Calculated properties

[DFT (r2SCAN)] RhTe–β-Ga2O3(100) interface: interface energy = 0.73 J/m2
[DFT (r2SCAN)] CdRu/a-ZrO2 stack (remark: a learned potential made the glass): electrode work function (WF) after interface cleavage = 3.876 eV, unrelaxed work of separation = 0.541 J/m2